First-principles data

HSE06+D3(BJ) run on ordered WSTe0.75Se0.25 (Cm) (remark: doubtful: it includes the strain energy of another functional's geometry) finished: energy of mixing from WSSe and WSTe in the P-6m2 structure = 2.373 meV/atom